Computed values

Task: estimate the r2SCAN meta-GGA result for tetragonal Li3Pt2In3 (No. 115).
Answer: root-mean-square band velocity at E_F 9.71 10⁵ m/s, plasma frequency ω_p along a 6.77 eV, ω_p,b 6.77 eV and Drude plasma frequency for E ∥ c 5.84 eV

Q: What does r2SCAN meta-GGA give for BiTe2 (P-3m1)?
A: The root-mean-square band velocity at E_F is 10.36 10⁵ m/s, the plasma frequency ω_p along a is 6.95 eV, the ω_p,b is 6.95 eV and the Drude plasma frequency for E ∥ c is 8.16 eV.

Task: estimate the r2SCAN meta-GGA result for L21 Ni2ZnGe.
Answer: root-mean-square band velocity at E_F 7.02 10⁵ m/s, plasma frequency ω_p along a 6.94 eV, ω_p,b 6.94 eV and Drude plasma frequency for E ∥ c 6.94 eV

Task: estimate the r2SCAN meta-GGA result for rhombohedral Po3Te2 (No. 166).
Answer: root-mean-square band velocity at E_F 14.52 10⁵ m/s, plasma frequency ω_p along a 9.88 eV, ω_p,b 9.88 eV and Drude plasma frequency for E ∥ c 8.33 eV

Task: estimate the r2SCAN meta-GGA result for orthorhombic Sc4BiS2 (No. 63).
Answer: root-mean-square band velocity at E_F 3.09 10⁵ m/s, plasma frequency ω_p along a 2.42 eV, ω_p,b 2.07 eV and Drude plasma frequency for E ∥ c 1.77 eV

Task: estimate the r2SCAN meta-GGA result for monoclinic Sc3S4 (No. 12).
Answer: root-mean-square band velocity at E_F 4.98 10⁵ m/s, plasma frequency ω_p along a 2.78 eV, ω_p,b 3.63 eV and Drude plasma frequency for E ∥ c 2.93 eV

Q: What does r2SCAN meta-GGA give for orthorhombic Ta2NbB2 (No. 65)?
A: The root-mean-square band velocity at E_F is 5.21 10⁵ m/s, the plasma frequency ω_p along a is 5.59 eV, the ω_p,b is 3.72 eV and the Drude plasma frequency for E ∥ c is 4.73 eV.

Task: estimate the r2SCAN meta-GGA result for hexagonal NaY2SeS2 (No. 194).
Answer: root-mean-square band velocity at E_F 4.33 10⁵ m/s, plasma frequency ω_p along a 3.36 eV, ω_p,b 3.36 eV and Drude plasma frequency for E ∥ c 1.00 eV

Q: What does r2SCAN meta-GGA give for Ir4Si3As (Pm)?
A: The root-mean-square band velocity at E_F is 5.62 10⁵ m/s, the plasma frequency ω_p along a is 2.21 eV, the ω_p,b is 5.53 eV and the Drude plasma frequency for E ∥ c is 2.88 eV.

Task: estimate the r2SCAN meta-GGA result for AlB2-type MgB2 (P6/mmm).
Answer: root-mean-square band velocity at E_F 9.21 10⁵ m/s, plasma frequency ω_p along a 7.29 eV, ω_p,b 7.29 eV and Drude plasma frequency for E ∥ c 6.74 eV

Q: What does r2SCAN meta-GGA give for rhombohedral Ta2Pb2CS2 (No. 166)?
A: The root-mean-square band velocity at E_F is 8.03 10⁵ m/s, the plasma frequency ω_p along a is 5.77 eV, the ω_p,b is 5.77 eV, the Drude plasma frequency for E ∥ c is 1.69 eV and the average plasma frequency parallel to the layers calculated with r2SCAN is 5.77 eV.

Task: estimate the r2SCAN meta-GGA result for rhombohedral Mg2AlC (No. 166).
Answer: root-mean-square band velocity at E_F 8.48 10⁵ m/s, plasma frequency ω_p along a 5.05 eV, ω_p,b 5.05 eV and Drude plasma frequency for E ∥ c 3.12 eV

Task: estimate the r2SCAN meta-GGA result for tetragonal Pt2Au4Al (No. 139).
Answer: root-mean-square band velocity at E_F 12.21 10⁵ m/s, plasma frequency ω_p along a 7.42 eV, ω_p,b 7.42 eV and Drude plasma frequency for E ∥ c 8.22 eV

Task: estimate the r2SCAN meta-GGA result for rock-salt ScBi (No. 225).
Answer: root-mean-square band velocity at E_F 6.53 10⁵ m/s, plasma frequency ω_p along a 2.49 eV, ω_p,b 2.49 eV and Drude plasma frequency for E ∥ c 2.49 eV

Task: estimate the r2SCAN meta-GGA result for antiperovskite Ti3InN.
Answer: root-mean-square band velocity at E_F 1.27 10⁵ m/s, plasma frequency ω_p along a 1.00 eV, ω_p,b 1.00 eV and Drude plasma frequency for E ∥ c 1.00 eV

Task: estimate the r2SCAN meta-GGA result for tetragonal CsBa3Ca4 (No. 123).
Answer: root-mean-square band velocity at E_F 2.80 10⁵ m/s, plasma frequency ω_p along a 1.78 eV, ω_p,b 1.78 eV and Drude plasma frequency for E ∥ c 1.20 eV

Task: estimate the r2SCAN meta-GGA result for LiNiRhSb (P4/nmm).
Answer: root-mean-square band velocity at E_F 4.06 10⁵ m/s and plasma frequency anisotropy ω_p,max/ω_p,min 1.58

Task: estimate the r2SCAN meta-GGA result for hexagonal Lu2Y (No. 191).
Answer: root-mean-square band velocity at E_F 1.98 10⁵ m/s, plasma frequency ω_p along a 1.69 eV, ω_p,b 1.69 eV and Drude plasma frequency for E ∥ c 2.09 eV

Q: What does r2SCAN meta-GGA give for orthorhombic LuHf3C4 (No. 65)?
A: The root-mean-square band velocity at E_F is 7.10 10⁵ m/s, the plasma frequency ω_p along a is 5.22 eV, the ω_p,b is 5.12 eV and the Drude plasma frequency for E ∥ c is 5.25 eV.

Task: estimate the r2SCAN meta-GGA result for Ag3Zn4Ga (P-6m2).
Answer: root-mean-square band velocity at E_F 12.44 10⁵ m/s, plasma frequency ω_p along a 7.27 eV, ω_p,b 7.27 eV and Drude plasma frequency for E ∥ c 7.92 eV

Q: What does r2SCAN meta-GGA give for orthorhombic Pt5Si3 (No. 55)?
A: The root-mean-square band velocity at E_F is 5.52 10⁵ m/s, the plasma frequency ω_p along a is 4.10 eV, the ω_p,b is 3.19 eV and the Drude plasma frequency for E ∥ c is 3.71 eV.

Task: estimate the r2SCAN meta-GGA result for hexagonal ordered Hf0.5Zr0.5B2 (No. 191).
Answer: root-mean-square band velocity at E_F 9.83 10⁵ m/s

Task: estimate the r2SCAN meta-GGA result for NiAs-type NiTe (No. 194).
Answer: root-mean-square band velocity at E_F 5.06 10⁵ m/s, plasma frequency ω_p along a 4.67 eV, ω_p,b 4.67 eV and Drude plasma frequency for E ∥ c 4.96 eV

Q: What does r2SCAN meta-GGA give for NaBiInF6 (F-43m)?
A: The root-mean-square band velocity at E_F is 4.13 10⁵ m/s, the plasma frequency ω_p along a is 2.49 eV, the ω_p,b is 2.49 eV and the Drude plasma frequency for E ∥ c is 2.49 eV.